Task: estimate the evGW0@r2SCAN result for BaAl2SiSe6 (P1).
Answer: calculated band gap 3.77 eV

Q: What does HSE06 give for NbPd2 (Immm) (at 2 GPa)?
A: The calculated band gap is 0.00 eV.

Q: What does r2SCAN+D4 give for Al2B3N5 (I-4m2)?
A: The calculated band gap is 3.09 eV.

Task: estimate the MVS result for ordered NbSi0.75Ge0.25S (I-42m) (on the lattice of Nb4Si3GeSe4).
Answer: calculated band gap 0.00 eV

Q: What does HSE06 give for In2SeBr6 (I4/m)?
A: The calculated band gap is 2.37 eV.

Task: estimate the LDA result for Ba2AgAs (Fm-3m).
Answer: calculated band gap 0.15 eV

Q: What does DD-r2SCANH give for Fr2CsScF6 (I4/m)?
A: The calculated band gap is 10.93 eV.

Task: estimate the PBE0 result for zinc-blende AlN (+0.75% uniaxial strain along [111]).
Answer: calculated band gap 5.26 eV
Experimentally, unstrained AlN (zincblende, F-43m) has a band gap of 5.34 eV.